Calculated properties

When NV⁻ in diamond at (−0.3, −0.3, 0)% strain is calculated with ΔSCF r2SCAN with Berry-phase dipoles, the z component of the Stark dipole is 2.24 D.
We ran ΔSCF r2SCAN with Berry-phase dipoles on OV⁰ in 3C-SiC and found that its z component of the Stark dipole is -0.647 D.
We ran r2SCAN on a neutral OV defect in 3C-SiC strained by (+0.4%, +0.4%, 0%) and found that its z component of the Stark dipole is -1.59 D.